Calculated properties

compound; case; theory; remark; initial-state Zn 1s core-level shift (CLS) from the mean Zn binding energy in the defect-free film [eV]; ΔE_B(Zn 1s, initial state) with respect to the same site in the defect-free cell [eV]
InGaZnO4 with an amorphous structure; "Zn atom (bonded to 5 O; 3.58 Å from the defect) at interstitial H (charge +1; as a hydroxyl; nearest metals Zn at 2.5 Å, In at 2.6 Å, Ga at 3.0 Å, In at 3.0 Å and In at 3.2 Å)"; r2SCAN; "not checked against measurements; a learned potential made the glass; includes a lasting rearrangement of the glass; without the cell's charged background, about 0.2 eV higher per unit of positive charge; with the core hole its sign may differ"; 0.03; -0.01